Simulation summary

formula & symmetry & method & electron effective mass [m₀] \\
\hline
SrCaTe4 & P4/nbm & r²SCAN+rVV10 & 0.45 \\
orthorhombic Fe3O2F2 & Pmma & r²SCAN+U & 0.65 \\
monoclinic Pr2Nb2O7Cl2 & C2/m & r2SCAN meta-GGA & 3.90 \\
monoclinic Ba3Si2As4 & C2/c & r²SCAN+rVV10 & 0.31 \\
monoclinic sodium lithium neptunium selenide NaLi3Np2Se6 & C2/m & r2SCAN meta-GGA & 44.00 \\
BaCu2F8 & C2 & r2SCAN meta-GGA & 7.80 \\
monoclinic Na2CeGeTe4 & P2/m & r²SCAN+rVV10 & 28.00 \\
trigonal thallium silver zirconium chloride TlAgZrCl6 & P-31c & r²SCAN+rVV10 & 1.90 \\
cubic Cs3(NH3)4F3 & I-43d & r2SCAN meta-GGA & 0.45 \\
monoclinic C16H13Br2NO & P21/m & r²SCAN+rVV10 & 4.40 \\
orthorhombic cesium zinc cobalt oxide Cs2ZnCoO4 & Fddd & r²SCAN+U & 26.00 \\
trigonal calcium cobalt osmium oxide CaCoOsO6 & P312 & r²SCAN+U & 7.70 \\
monoclinic FrHBr2 & C2/c & r²SCAN+rVV10 & 0.39 \\
rhombohedral barium nickel oxide BaNi4O8 & R-3m & r²SCAN+U & 3.10 \\
monoclinic PrDyO2(OH)2 & Pm & r2SCAN meta-GGA & 0.54 \\
trigonal AcH2I & P-3m1 & r²SCAN+rVV10 & 0.86 \\
rhombohedral calcium gallium tin oxide CaGa2SnO6 & R3 & r2SCAN meta-GGA & 0.28 \\
Cu10Co4MnSn5S20 & I-4 & r2SCAN meta-GGA & 1.00 \\
trigonal iron iridium bromide FeIrBr6 & P-31c & r²SCAN+U+rVV10 & 27.00 \\
Na2Mo2O7 & P-1 & r2SCAN meta-GGA & 7.40 \\
TlCoVS3 & P21/m & r2SCAN meta-GGA & 3.00 \\
orthorhombic RbHTe & Amm2 & r²SCAN+rVV10 & 0.25 \\
monoclinic sodium yttrium actinium sulfide Na3Y2AcS6 & C2/m & r2SCAN meta-GGA & 0.62 \\
monoclinic GeV2I6 & C2/m & r²SCAN+U+rVV10 & 0.78 \\